Calculated properties

Q: What does DFT (r2SCAN) give for Li4Ge5O12 (space group C2/c)?
A: The E_f is -2.0 eV per atom.

Q: What does r²SCAN+rVV10 give for Cs2BrCl5 (space group P2/m)?
A: The E_f is -1.3 eV per atom.

Task: estimate the DFT (r2SCAN) result for KYPd2P2 (space group P63/mmc).
Answer: E_f -1.0 eV per atom

Q: What does DFT (r2SCAN) give for CuTeSe (space group P3m1)?
A: The E_f is 0.0 eV per atom.

Task: estimate the r²SCAN+rVV10 result for CrAlCoS4 (space group P3m1).
Answer: E_f -0.9 eV per atom

Q: What does r²SCAN+rVV10 give for Mg2SnSe4 (space group Pnma)?
A: The E_f is -1.0 eV per atom.

Q: What does DFT (r2SCAN) give for CsLiHfTe3 (space group Cmcm)?
A: The E_f is -1.2 eV per atom.

Task: estimate the vdW-DF-cx result for Tl3BH4Cl2 (space group P3m1).
Answer: E_f -0.4 eV per atom

Q: What does r²SCAN+U give for Zn2CoMoO6 (space group R3)?
A: The E_f is -1.7 eV per atom.

Task: estimate the DFT (r2SCAN) result for CsPbCO3F (space group P-6m2).
Answer: E_f -1.9 eV per atom

Task: estimate the r²SCAN+rVV10 result for Tl2Te2Br (space group I4/mmm).
Answer: E_f -0.5 eV per atom

Q: What does DFT (r2SCAN) give for Be2LaN2 (space group I4_1/amd)?
A: The E_f is -0.9 eV per atom.

Q: What does DFT-PBEsol give for LiBH4 (space group Cmc2_1)?
A: The E_f is -0.3 eV per atom.
As measured, LiBH4 (Pnma) has a formation enthalpy of -185 kJ/mol.

Q: What does DFT (r2SCAN) give for CeLi2P2 (space group P-3m1)?
A: The E_f is -1.1 eV per atom.

Task: estimate the r²SCAN+rVV10 result for Cs2RbBeI5 (space group I4/mcm).
Answer: E_f -1.4 eV per atom

Q: What does DFT (r2SCAN) give for LiBa2NpO6 (space group I4/m)?
A: The E_f is -2.9 eV per atom.

Q: What does DFT (r2SCAN) give for In5CoLa (space group P4/mmm)?
A: The E_f is -0.3 eV per atom.

Q: What does DFT (r2SCAN) give for Pb5Tl2Zr2C (space group P-3m1)?
A: The E_f is -0.2 eV per atom.

Task: estimate the r²SCAN+rVV10 result for TiF2 (space group Fm-3m).
Answer: E_f -3.3 eV per atom

Task: estimate the DFT (r2SCAN) result for CsSn3 (space group P63/mmc).
Answer: E_f -0.2 eV per atom

Q: What does DFT (r2SCAN) give for Sr2P2Se6 (space group P21/c)?
A: The E_f is -1.1 eV per atom.

Task: estimate the DFT (r2SCAN) result for PbSrLi2 (space group Fm-3m).
Answer: E_f -0.5 eV per atom

Q: What does DFT-PBE give for Pd2SbI2 (space group R3m)?
A: The E_f is -0.3 eV per atom.

Task: estimate the r²SCAN+rVV10 result for Sn2AlAgP4 (space group I-4).
Answer: E_f -0.2 eV per atom